formula  space group  method  Debye characteristic temperature from elastic data [K]
Sr2CaSbBrCl2  P4/mmm  PBEsol+D3  243.0